{"compound": "bare Si(100), with buckled dimers (p(2×2)) versus methylated amorphous SiO2 (a model of SiOCH), with 2.8 Si-CH3 and 1.4 OH per nm²", "system": "initial uptake of Ge2H6 with no inhibitor, precursor at 10 Pa", "method": "transition-state theory on HSE06-D3(BJ)//r2SCAN+rVV10 (no better than guessing on published processes)", "remark": "r2SCAN+rVV10 missed its lab check on sticking probabilities; first steps on ideal surfaces, not a film's selectivity; one patch of a glass that a learned potential made; the slab may have a lower form; this approach missed its lab check on selectivity", "rate of uptake on bare silicon normalised to that on SiOCH (log10 of the ratio, 400 °C)": 14.6, "rate of uptake on bare silicon normalised to that on SiOCH (log10 of the ratio, 500 °C)": 13.1, "rate of uptake on bare silicon normalised to that on SiOCH (log10 of the ratio, 600 °C)": 11.1}